Computed values

When trigonal GeAs4STe6 [#164] ((0001) in-plane biaxial strain of +1.5%) is calculated with GLLB-SC, the calculated min. direct gap is 0.572 eV.
When rhombohedral PtAg [#166] (at a pressure of 2.5 GPa) is calculated with DFT (r2SCAN), the DOS within ~0.2 eV of E_F is 0.606 states/eV per atom and the mean carrier speed at the Fermi energy is 5.936 10⁵ m/s.
We ran DFT-PBEsol on CoNbO3 [R-3] (remark: not the ground state) and found that its net magnetic moment μ is 0.40 Bohr magnetons per atom.
When orthorhombic ZrTaNb6 [#38] ([001]–[010] shear strain: +3.6%) is calculated with TASK, the DOS within ~0.2 eV of E_F is 1.329 states/eV per atom.
We ran TM on orthorhombic LiMgLa2Rh2Si4 [#21] (remark: doubtful: it includes the strain energy of another functional's geometry) and found that its enthalpy of formation is -0.77 eV per atom.
When tetragonal Y2Zn2Cd [#127] is calculated with DFT-PBEsol, the enthalpy of formation is -0.37 eV per atom.
We ran DFT (r2SCAN) on CaTl2Bi2 [Cmcm] (remark: doubtful: it relaxed to a cell whose proportions differ from the given one's by over 8%) and found that its DOS within ~0.2 eV of E_F is 0.432 states/eV per atom and its energy per atom referenced to the P63/mmc structure is -66.93 meV per atom.
We ran DFT-PBEsol on Cs4Au2AsP [Amm2] and found that its CBM effective mass is 0.38 m0.
We ran LAK on a two-dimensional structure of silver fluoride (+1% equibiaxial in-plane strain) and found that its electron affinity is 4.84 eV.
Measurements on CoB (Pnma) find a Debye temperature of 696 K (calorimetric, low-temperature specific heat). We ran DFT-PBEsol on tetragonal cobalt monoboride [#141] and found that its elastic constant C33 is 574.3 GPa, its elastic constant C44 is 171.3 GPa, its Poisson's ratio (Voigt–Reuss–Hill average) is 0.301, its aggregate compressional wave velocity V_P is 8.239 km s⁻¹, its transverse sound velocity v_t of the polycrystalline aggregate is 4.395 km s⁻¹ and its Debye temperature from elastic constants is 743.5 K.
We ran hybrid DFT (HSE06) on tetragonal Ti4VIn3 [#139] (+3% strain along [100], no Poisson relaxation) and found that its calculated VBM–CBM gap is 0.00 eV.
When tetragonal IrMn [#123] ((001) in-plane biaxial strain of +0.5%) is calculated with DFT (r2SCAN), the net magnetic moment μ is 0.00 Bohr magnetons per atom.
We ran PBEsol+SOC on tetragonal Ru2Co2Cu2AlGa [#99] and found that its DOS within ~0.2 eV of E_F is 1.154 states/eV per atom, its maximum local spin moment is 1.046 μ_B and its maximum magnitude of the site-projected orbital moment is 0.066 μ_B.
We ran PBEsol+DMFT on tetragonal Co3Pd5 [#123] and found that its long-time d-shell moment in the paramagnet (maximum over sites) is 1.848 μ_B and its highest instantaneous on-site magnetic moment of the d electrons is 1.982 μ_B.
We ran r²SCAN+SOC on Ti2CGe MAX phase and found that its DOS within ~0.2 eV of E_F is 0.388 states/eV per atom.
We ran TASK on CaHfN2O8 [P-3] and found that its calculated min. direct gap is 5.087 eV.
As measured, Cs3AsO4 (phase not stated) has a formation enthalpy of -1668.5 kJ/mol (298.15 K). When orthorhombic cesium arsenate [#44] is calculated with DFT (r2SCAN), the enthalpy of formation is -1.85 eV per atom.
When tetragonal Ti3Pt4Bi4 [#121] ((100) in-plane biaxial strain of +2%) is calculated with hybrid DFT (HSE06), the volume per atom is 22.9 Å³ per atom.
We ran DFT (LDA) on NbW2CoAl2 [Pmma] and found that its calculated VBM–CBM gap is 0.00 eV.
When tetragonal Ca5Au4In [#123] is calculated with SevenNet-0 (machine-learned potential), the wavenumber of the lowest-lying optical phonon at the Brillouin zone centre (negative if imaginary) is 25.78 1/cm.
We ran DFT (r2SCAN) on hexagonal indium(I) sulfide [#194] and found that its volume per atom is 25.9 Å³ per atom.
When orthorhombic CdSnS [#63] (at a pressure of 1 GPa) is calculated with OFR2, the DOS within ~0.2 eV of E_F is 0.256 states/eV per atom.
When hexagonal CaNiO3 [#186] is calculated with hybrid DFT (HSE06), the cell parameter a is 5.233 Å, the unit cell dimension c is 4.781 Å, the mass density is 4.298 g/cc and the mean NN distance is 1.938 Å.
We ran DFT-PBEsol on HfZrSbP [P-6m2] (on the lattice of HfZrAsP) and found that its DOS within ~0.2 eV of E_F is 0.205 states/eV per atom, its G_Hill is 91.17 GPa, its Hill-averaged Young's modulus is 234.7 GPa, its elastic constant C11 is 250.4 GPa, its elastic constant C12 is 130.5 GPa and its elastic constant C13 is 154.8 GPa.
When orthorhombic Co3Cu3Sb2 [#38] is calculated with DFT-PBEsol, the mass density is 9.731 g/cc, the mean NN distance is 2.529 Å, the cell parameter a is 4.239 Å, the lattice parameter b is 5.381 Å, the unit cell dimension c is 9.142 Å and the mean distance d_avg of the 12 nearest atoms from the Sb site is 2.665 Å.
We ran DFT-PBEsol on Mo3GaC2 [P63/mmc] and found that its enthalpy of formation is -0.10 eV per atom.
We ran LAK on HfFe2Sn3 [Cmmm] (remark: doubtful: it includes the strain energy of another functional's geometry) and found that its enthalpy of formation is 0.50 eV per atom.
When monoclinic Ti3Si5Ge [#5] is calculated with PET-MAD-S 1.6 (machine-learned potential), the enthalpy of formation is -0.48 eV per atom.
When SbS [P-3m1] (+1% biaxial strain in the (0001) plane) is calculated with r²SCAN+D4, the calculated VBM–CBM gap is 0.00 eV.
When Cs2RuCl5Br [I4mm] (+1.5% uniaxial strain along [100], other dimensions held) is calculated with DFT-PBEsol, the DOS within ~0.2 eV of E_F is 0.743 states/eV per atom, the degree of spin polarisation around E_F is -100 %, the maximum local spin moment is 1.218 μ_B, the strain energy is 0.456 meV per atom and the uniaxial tensile stress (negative in compression) is 0.299 GPa.
When hexagonal La2PdNiSn2 [#187] is calculated with DFT-PBEsol, the enthalpy of formation is -0.72 eV per atom.
When rhombohedral MgCd4SeTe4 [#160] is calculated with HLE17, the calculated VBM–CBM gap is 1.30 eV.